Calculated properties

formula  symmetry  case  theory  strain component in the direction normal to (0001) [%]
Ga6AlP3As4  R3m  +1% biaxial strain in the (0001) plane  PBEsol  -0.458
hcp Co  P6_3/mmc  +2% biaxial strain in the (0001) plane  PBEsol  -1.083